Simulation summary

Compound & Symmetry & Functional & Volume [Å³/atom] \\
\hline
Cr1 Cs2 F4 & C2/m, No. 12 & r²SCAN+U & 22.7 \\